Calculated properties

Tl2SnF2Br3Cl (Cm) / HSE06 hybrid DFT (remark: doubtful: it includes the strain energy of another functional's geometry) / energy of mixing ΔE_mix (reference states: Tl2SnF2Cl4 and Tl2SnF2Br4, both in space group C2/m) -0.080 meV per atom